## Fm-3m Au(100) on Fm-3m NaI(100)
r2SCAN+rVV10 results
minimum interfacial distance: 3.01 Å
interfacial dipole energy: 1.02 eV

## CoPt(001) on a NdScO₃(100) substrate
r2SCAN+rVV10 results
minimum interfacial distance: 1.91 Å
interfacial dipole energy: 1.11 eV